Calculated properties

optB86b-vdW on r2SCAN geometries run on orthorhombic titanium monosilicide [No. 62], Cu diffusion via vacancies, on Ti's site, paired with a vacancy of Ti, axes b < c < a (remark: not checked against measurements; activation energies built on it missed their lab check) finished: migration energy along [010] = 3.05 eV, Em (3D), upper bound = 3.55 eV, highest saddle-point energy for solute jumps, relative to the most stable solute–vacancy pair = 1.09 eV
r2SCAN ΔSCF on r2SCAN+rVV10 geometries run on clean amorphous Al₂O₃, surface O atom (bonded to 2 Al, and to In of the adsorbate; 0.1 Å above the adsorbate-free surface's top heavy atom) beside reacted InMe3 (split into C2H6In (on O) and CH3 (on Al)), coverage 0.90 per nm² (remark: its lab check passed, but had no case like this; one small patch, and a learned potential made the glass; other products may be lower) finished: O 1s core ionization energy (relative to the vacuum level of the surface with no adsorbate, calibrated using one experimental peak) = 535.99 eV, O 1s core-level shift with respect to the substrate line = -0.88 eV, O 1s initial-state shift vs. the substrate line = -0.62 eV, relaxation contribution to the O 1s chemical shift with respect to the substrate peak = -0.26 eV
rev-vdW-DF2 run on conversion of surface-bound cyclo[CCHCHCHCH] to surface-bound cyclo[CCCHCHCH] and one hydrogen adatom on the scandium/silicon-terminated (010) face of ScSi (cell edges c < a < b) (remark: not checked against measurements) finished: ΔE_rxn (species adsorbed separately) = 0.13 eV
HSE06 hybrid DFT run on interstitial O near the interface of SiO₂ on Si₀.₇₅Ge₀.₂₅(110) strained to Si, 1.8 Å into the Si0.75Ge0.25 from interface 1, bonded to 2 Si at charge 0, bonded to 2 Si at charge -2 (remark: one site in one model; one charge is only metastable; this method missed its lab check; includes rebonding) finished: mass-weighted displacement ΔQ between charge states 0 and -2 = 12.8 amu^½ Å
LDA + Landauer transport run on (32-54) twin interface in WC-type TaN (remark: the same calculation in r2SCAN missed its lab check on pure metals' clean boundaries; sensitive to the cell, as the crystal has few channels; its magnetic state is unsure) finished: specific resistance (resistance × area) = 32.5 fΩ m², mean electron reflection probability = 57.8 %, Landauer conductance per unit cross-sectional area = 0.01781 ×10¹⁵ S/m²
RPBE//r2SCAN+rVV10 run on SiO₂ (amorphous, OH coverage 4.1 nm⁻²), reaction O-H* + O-SiHMe(OEt)* → (O)2SiHMe* + EtOH (later ligand exchange; following O-H* + SiHMe(OEt)2 → O-SiHMe(OEt)* + EtOH; the grafted Si is bonded to one O of the surface), 1.45 nm² cell (remark: r2SCAN+rVV10 missed its lab check on barriers; one patch of a glass that a learned potential made; the reference surface relaxed to a lower form) finished: reaction barrier = 1.47 eV, back-reaction barrier from the surface-bound products = 1.11 eV
RPBE + transition-state theory with a kT/h prefactor run on an O vacancy near the interface of GeO2 on Ge(001) (model 2), 1.5 Å into the Ge from interface 1, total charge 0, reaction: Ge-Ge + H2 → Ge-H + H-Ge (remark: one path at one site in one model; not checked against measurements) finished: decadic logarithm of the forward rate constant in 1/s, corrected for zero-point energy, at 125 °C = -17.9, decadic logarithm of the forward rate constant in 1/s, corrected for zero-point energy, at 400 °C = -5.1
HISS run on wurtzite aluminum nitride, point defect Sb_{N}, net spin 0 μB at charge 0 and 1 μB at charge -1 (remark: from an extrapolated curve; such values missed their lab check) finished: reorganization energy in charge state -1, from the optimized geometry of charge state 0 = 1.29 eV, S (q = -1, from the q = 0 geometry) = 25